Simulation summary

InSbY3Al3N8 [Pm] by r2SCAN (remark: doubtful: it includes the strain energy of another functional's geometry) => mixing energy relative to In<sub>2</sub>Y<sub>3</sub>Al<sub>3</sub>N<sub>8</sub> and Sb<sub>2</sub>Y<sub>3</sub>Al<sub>3</sub>N<sub>8</sub> in the Pm structure -12.36 meV per atom